{"formula": "Y2Pt3Cu", "sg": "P63/mmc", "case": "(10-10) surface, 14.1 Å film", "xc": "HISS", "work function φ [eV]": 3.4}